Simulation summary

| Compound | Symmetry | Case | Functional | Result |
|---|---|---|---|---|
| C15 ZrCo2 | Fd-3m | (110) surface, ending in half a plane of Co over ZrCo | r²SCAN | local moment on the cobalt atoms nearest the surface 1.77 μ_B; local moment on the zirconium atoms nearest the surface 0.36 μ_B |
| CuLa2S4 | P21/c | (001) slab, S-terminated, with S and La beneath, from the bulk band edges | r²SCAN | valence band maximum below the vacuum level 5.04 eV |